Computed values

When Mg-doped monoclinic HfO2 (P21/c) with Mg on 6.25% of cation sites and charge-compensating vacancies on 3.12% of O sites (epitaxially strained to the (111) plane of the polar phase at 0% biaxial strain, in its own lowest-energy orientation, single Hf30Mg2O62 SQS) is calculated with r2SCAN+rVV10 (remark: the monoclinic phase is strongly distorted), the mean bond length of Mg is 2.100 Å.